Crystal & Symmetry & Theory & Cell volume per atom [Å³/atom] \\
\hline
PdGeSeS$_{2}$ & C2/m & r²SCAN+rVV10 & 22.4 \\
NbAsO$_{4}$ & P2$_{1}$ & r2SCAN & 16.6 \\
NaBa$_{3}$Gd$_{3}$Si$_{6}$O$_{20}$ & Ama2 & r2SCAN & 14.8 \\
ZrCo$_{4}$P$_{2}$ & P4$_{2}$/mnm & r2SCAN & 12.0 \\